DFT results

compound	theory	remark	result
orthorhombic Sr2In2O5(100) deposited on hexagonal BeO(10-10)	r2SCAN+rVV10	-	work of separation 1.05 J/m²; shortest distance across 1.55 Å; interface dipole 1.00 eV
Sb(0001)/PbWO4(001) stack	r2SCAN+rVV10	this method failed a lab check: a work of adhesion's change between two substrates	work of separation 0.30 J/m²; work of adhesion (at most twice the metal's surface energy) 0.30 J/m²; contact angle 90 degrees
orthorhombic Ni3B(011) deposited on zinc-blende ZnTe(110)	r2SCAN+rVV10	this method failed a lab check: work of separation	work of separation 1.84 J/m²
cubic Laves phase PrPt2(111) deposited on orthorhombic Al2TiO5(010)	r2SCAN+rVV10	this method failed a lab check: work of separation	work of separation 1.49 J/m²
Fm-3m Ag(111) on P63/mmc Ti3Al(0001)	r2SCAN+rVV10	-	work of separation 3.18 J/m²; shortest distance across 2.80 Å; contact potential 0.19 eV
P-4m2 HgCdTe2(100) [zincblende (110)] on P21/c La2SiO5(010)	r2SCAN+rVV10	-	work of separation 0.70 J/m²; shortest distance across 2.25 Å; interface dipole 1.27 eV
hexagonal NbAu2(10-10) deposited on orthorhombic MgTi2O5(001)	r2SCAN+rVV10	this method failed a lab check: work of separation	work of separation 2.60 J/m²
cubic MgTe2(100) deposited on cubic SrS(100)	r2SCAN+rVV10	-	work of separation 0.33 J/m²; shortest distance across 3.01 Å; interface dipole 0.82 eV